Zn2SnGeP4 [P1, #1] by r2SCAN => energy difference ΔE with respect to the I-4 ordered configuration 1.347 meV per atom
GdCdAsO [P4/nmm, #129] by PBEsol (remark: doubtful) => electron effective mass m* 2.39 m_0
Sr3Ir [P6322, #182] by MACE-MPA-0 (machine-learned potential) => cell volume per atom 41.1 A^3/atom
Al7NP3As3 [R3m, #160] by SevenNet-0 (machine-learned potential) => bulk elastic modulus 82 GPa
NaAc2FeSe6 [Fm-3m, #225] by MS1 => DOS within ~0.2 eV of E_F 0.472 states/eV per atom, degree of spin polarisation around E_F -64.71 %, largest on-site spin moment 2.408 μ_B
CuAg [P21/m, #11] by EAM (force field) (remark: doubtful) => Voigt–Reuss–Hill shear modulus 28.55 GPa, Hill-averaged Young's modulus 79.06 GPa, Voigt-Reuss-Hill Poisson ratio ν_VRH 0.385, longitudinal sound velocity v_l (polycrystalline) 3.992 km/s, transverse sound velocity v_t of the polycrystalline aggregate 1.729 km/s, Θ_D (elastic) 236.3 K
EuNi2Ga [P63/mmc, #194] by HISS => cell volume per atom 18.7 A^3/atom
BiInF6 [R-3, #148] by r2SCAN => cell volume per atom 16.5 A^3/atom
In2AlGaSe6 [P1], +2.25% uniaxial strain along [001] by HSE06 => calculated direct gap E_g,dir 1.981 eV
ZnTiGa2 [P4/mmm] by WC => Θ_D (elastic) 446.0 K
Cd3Hg2ZnTe6 [P3m1, #156] by TASK => calculated E_g 0.86 eV
Sr2CoZnO2Te2 [P3m1, #156] by HSE06 => largest on-site spin moment 2.530 μ_B
UNTe [P4/nmm, #129] by r2SCAN+D3(BJ) => magnetic moment 0.34 Bohr magnetons per atom
Co3RuNi4Si4 [Cm, #8] by HSE06 (remark: doubtful: the cells may be in different spin or electronic states, so their differences needn't come from the stated change) => DOS within ~0.4 eV of E_F 0.211 states/eV per atom
KAg3ZrSe2S2 [Cmm2, #35], (001) biaxial strain, ε = +3% by AM05 => m_h* (harmonic average over directions) 0.893 m_0
Y4AsN2Se [P2/m] by PBEsol (remark: without LO-TO splitting) => highest optical phonon frequency at Γ 385 1/cm
Ti3Ru3IrPt2Sn3 [Imm2, #44], +0.75% [100] uniaxial strain by HSE06 => calculated E_g 0.00 eV
SnHg5S6 [P2/m, #10] by HSE06 => calculated E_g 0.00 eV
MgCd2Zn4Te7 [R3m, #160], (0001) biaxial strain, ε = -0.75% by BEEF-vdW => calculated E_g 0.88 eV
C16H10ZnN4O2 [P-1] by HSE06+D3 => maximum first-shell bond length around hydrogen 1.086 Å
C28H32HgO9 [C2, #5] by MVS => calculated direct gap E_g,dir 3.070 eV
C6H6N4O2 [P-1, #2], (001) biaxial strain, ε = -1.5% by HSE06+D3 => calculated direct gap E_g,dir 4.017 eV, E(ε) − E(0) 0.617 meV per atom, average in-plane stress (tensile positive) -0.449 GPa
Mg2SiGeO6 [P1, #1] by r2SCAN => cell volume per atom 10.7 A^3/atom
Fe2Co5 [Immm, #71] by HSE06 => calculated E_g 0.00 eV